Simulation summary

Q: What does DFT-PBEsol give for the neutral V_Ge defect in GeSiO₄ [No. 113] (24 atoms per supercell, pure elements as reference)?
A: The defect formation enthalpy ΔH_f is 10.96 eV.

Task: estimate the DFT-PBEsol result for the neutral Biᵢ defect in La₅As₄Bi [No. 139] (30 atoms per supercell, pure elements as reference).
Answer: defect formation enthalpy ΔH_f 2.69 eV

Q: What does DFT-HSE06 give for a neutral Au vacancy in Mg2Au2Ag [P4/mbm] (30-atom cell, from the pure elements) (remark: doubtful: it includes the strain energy of another functional's geometry)?
A: The defect formation enthalpy ΔH_f is 0.82 eV.

Q: What does SOGGA give for the neutral V_Ti defect in Ba₃ScTi₂O₉ [No. 164] (30 atoms per supercell, pure elements as reference) (remark: doubtful: it includes the strain energy of another functional's geometry)?
A: The defect formation enthalpy ΔH_f is 16.53 eV.

Q: What does PET-OMAD-S (machine-learned potential) give for the neutral V_Al defect in TaCuAl₂ [No. 123] (32 atoms per supercell, pure elements as reference)?
A: The defect formation enthalpy ΔH_f is 2.23 eV.

Task: estimate the DFT-r2SCAN result for a neutral In vacancy (site 5 of 7) in In7AlP4As4 [Pm] (32-atom cell, from the pure elements) (remark: doubtful: a missing or small moment may come from starting with too little spin, or none).
Answer: defect formation enthalpy ΔH_f 4.10 eV

Q: What does DFT-r2SCAN give for the neutral V_I defect in Rb₂MnI₆ [No. 225] (36 atoms per supercell, pure elements as reference)?
A: The defect formation enthalpy ΔH_f is 0.17 eV.

Task: estimate the r2SCAN+rVV10 result for the neutral vanadium self-interstitial in MgMnVP₂O₈F₂ [No. 2] (30 atoms per supercell, pure elements as reference).
Answer: defect formation enthalpy ΔH_f -2.77 eV

Task: estimate the SCAN+rVV10 result for a neutral Hg-on-Te antisite in KNaHgTe2 [I-4m2] (25-atom cell, from the pure elements) (remark: doubtful: it includes the strain energy of another functional's geometry).
Answer: defect formation enthalpy ΔH_f 0.93 eV

Q: What does DFT-r2SCAN give for the neutral V_Te defect in Rb₂Li₂ZrTe₄ [No. 5] (36 atoms per supercell, pure elements as reference)?
A: The defect formation enthalpy ΔH_f is 3.91 eV.

Task: estimate the DFT-HSE06 result for the neutral Bᵢ defect in NbO-type MoN (Mo-rich limit, 24-atom supercell) (remark: doubtful: it includes the strain energy of another functional's geometry).
Answer: defect formation enthalpy ΔH_f -0.58 eV

Q: What does DFT-r2SCAN give for a neutral vanadium antisite on the Te site (site 2 of 4) in WMo₂VTe₈ [No. 25] (24 atoms per supercell, pure elements as reference) (remark: doubtful: it includes the strain energy of another functional's geometry)?
A: The defect formation enthalpy ΔH_f is 2.99 eV.

Q: What does DFT-r2SCAN give for a neutral Ga-on-In antisite (site 1 of 2) in In4GaAs5 [I-4m2] (30-atom cell, from the pure elements)?
A: The defect formation enthalpy ΔH_f is -0.05 eV.

Task: estimate the DFT-r2SCAN result for the neutral V_Ge defect (site 3 of 5) in Sn₂Ge₅Si [No. 25] (32 atoms per supercell, pure elements as reference) (remark: doubtful).
Answer: defect formation enthalpy ΔH_f 2.44 eV

Q: What does PET-OMAD-S (machine-learned potential) give for a neutral S vacancy in LiTlSSe [I212121] (32-atom cell, from the pure elements)?
A: The defect formation enthalpy ΔH_f is 1.27 eV.

Task: estimate the SG4 result for the neutral Ti_Zr defect in TiZrCN [No. 160] (28 atoms per supercell, pure elements as reference) (remark: doubtful: it includes the strain energy of another functional's geometry).
Answer: defect formation enthalpy ΔH_f 0.37 eV

Q: What does SevenNet-l3i5 (machine-learned potential) give for the neutral Ptᵢ defect in Y₃PtAl₃Ge₂ [No. 189] (27 atoms per supercell, pure elements as reference)?
A: The defect formation enthalpy ΔH_f is 1.07 eV.

Task: estimate the optPBE-vdW result for a neutral Li vacancy (site 1 of 3) in Li3LaAt6 [C2] (30-atom cell, from the pure elements) (remark: doubtful: it includes the strain energy of another functional's geometry).
Answer: defect formation enthalpy ΔH_f 2.87 eV

Q: What does DFT-PBEsol give for a neutral Sr vacancy in Sr2Cu4GeP3 [P-4m2] (40-atom cell, from the pure elements)?
A: The defect formation enthalpy ΔH_f is 3.72 eV.

Q: What does SevenNet-l3i5 (machine-learned potential) give for the neutral V_O defect (site 3 of 5) in LaBSiO₅ [No. 144] (24 atoms per supercell, pure elements as reference)?
A: The defect formation enthalpy ΔH_f is 5.84 eV.

Q: What does DFT-PBEsol give for the neutral Hfᵢ defect in ScHfCu [No. 107] (27 atoms per supercell, pure elements as reference)?
A: The defect formation enthalpy ΔH_f is 2.70 eV.

Q: What does DFT-PBEsol give for the neutral V_Au defect (next to 4 Al, 6 Au, 3 Mg and 1 Sc) in MgScAu₄Al₂ [No. 166] (32 atoms per supercell, pure elements as reference)?
A: The defect formation enthalpy ΔH_f is 1.01 eV.

Q: What does DFT-PBEsol give for the neutral Oᵢ defect in Ca₈Y [No. 139] (Ca-rich limit, 27-atom supercell)?
A: The defect formation enthalpy ΔH_f is -5.52 eV.

Task: estimate the DFT-HSE06 result for a neutral Ir-on-V antisite in VIr6Rh [P4/mmm] (32-atom cell, from the pure elements) (remark: doubtful: it includes the strain energy of another functional's geometry).
Answer: defect formation enthalpy ΔH_f 2.34 eV